Simulation summary

- trigonal strontium lutetium hafnium sulfide SrLu2Hf4S12 (No. 162), element: S: r2SCAN+rVV10 surface sulfur vacancy formation energy 4.51 eV
- BaLu2Hf4S12 (C2/m): r2SCAN+rVV10 surface sulfur vacancy formation energy 4.52 eV